Computed values

Calculations on monoclinic ordered SrTe₀.₅Se₀.₂₅S₀.₂₅ (P2/m, no. 10) with r²SCAN+rVV10 yield a gap slope with pressure of -63.2 meV/GPa, a computed gap slope with log volume of 2.69 eV, a computed least direct gap slope with log volume of 2.69 eV and a hydrostatic bulk modulus of 42.5 GPa.